First-principles data

magnesium calcium zinc oxide (MgCaZnO₃) in P3m1, v_{O}[0] center (next to 3 Mg and 1 Zn), 24-atom cell / DFT (PBE) / calculated maximum gap around the Fermi energy 1.235 eV / calculated energy of the lowest unoccupied state relative to the highest occupied state 1.235 eV
InGa3S4 in P3m1, I substituting for S (site 3 of 4), 1 in 16 / DFT (r2SCAN) (remark: doubtful: the moment doesn't fit the electron count, so bands are partly filled on this k-mesh) / calculated maximum gap around the Fermi energy 1.190 eV / calculated energy of the lowest unoccupied state relative to the highest occupied state 0.000 eV
GeSi₂ in P3m1 / DFT (LDA) / calculated maximum gap around the Fermi energy 0.411 eV / calculated energy of the lowest unoccupied state relative to the highest occupied state 0.411 eV
Ge2BiSbTe5 in R3m / optB88-vdW / calculated maximum gap around the Fermi energy 0.299 eV / calculated energy of the lowest unoccupied state relative to the highest occupied state 0.299 eV
Al₂AsInP₂ in P3m1, Se_{P} center (next to 3 Al and 1 In), 12.5% Se / PBE0 (remark: doubtful) / calculated maximum gap around the Fermi energy 1.696 eV / net spin magnetic moment per cell 0.000 Bohr magnetons / maximum local spin moment 0.000 Bohr magnetons
GST124, 2D slab / MS2 / calculated maximum gap around the Fermi energy 0.350 eV / calculated energy of the lowest unoccupied state relative to the highest occupied state 0.350 eV
ordered Si₀.₅Ge₀.₅ in P3̄m1, under -1.2% of biaxial strain in the (0001) plane / hybrid DFT (HSE06) / calculated maximum gap around the Fermi energy 0.766 eV / calculated energy of the lowest unoccupied state relative to the highest occupied state 0.766 eV; vs measured: Si0.5Ge0.5 (alloy, amorphous): optical gap = 1.45 eV (film, hydrogenated a-Si,Ge:H, about 50 at.% Ge, glow discharge, Tauc plot)
ordered Ga₀.₇₅Al₀.₂₅N in Pm, C_{N} center (site 1 of 4), 12.5% C / DFT (PBE) (remark: doubtful: the moment doesn't fit the electron count, so bands are partly filled on this k-mesh) / calculated maximum gap around the Fermi energy 1.806 eV / calculated energy of the lowest unoccupied state relative to the highest occupied state 0.000 eV; vs measured: Ga0.75Al0.25N (alloy, amorphous): optical gap = 4.1 eV (film, from transmission cutoff near 300 nm, UV-visible transmission)